Calculated properties

| crystal | system | method | remark | result |
|---|---|---|---|---|
| RuF5/Al(CH3)3/H2 thermal ALD of RuAl (dosed in that order) on Al-terminated RuAl(100) | doses: 10 Pa for 2 s then 100 Pa for 10 s then 100 Pa for 10 s, with 5 s purges | a mean-field microkinetic model on RPBE//rev-vdW-DF2 (worse than guessing on published processes) | this model missed its lab check; saturation is unsure, as dense layers rebuild the surface; no growth of RuAl, with solid AlF3 favoured; that may be false, as this functional puts deposition too far uphill | net areal density of Al atoms added per cycle at 100 °C 0.00 atoms/nm²; net areal density of Ru atoms added per cycle at 100 °C 0.00 atoms/nm²; net areal density of Al atoms added per cycle at 200 °C 0.00 atoms/nm²; net areal density of Ru atoms added per cycle at 200 °C 0.00 atoms/nm² |
| thermal ALD of Al3Ti on Al-terminated Al3Ti(110) from TiCl4, then Al(CH3)3, then H2 | doses: 10 Pa for 2 s then 100 Pa for 10 s then 100 Pa for 10 s, with 5 s purges | a mean-field microkinetic model on optB88-vdW//rev-vdW-DF2 (worse than guessing on published processes) | this model missed its lab check; saturation is unsure, as dense layers rebuild the surface; no growth of Al3Ti, with solid TiC favoured; that may be false, as this functional puts deposition too far uphill | net areal density of Al atoms added per cycle at 100 °C 0.00 atoms/nm²; net areal density of Ti atoms added per cycle at 100 °C 0.00 atoms/nm² |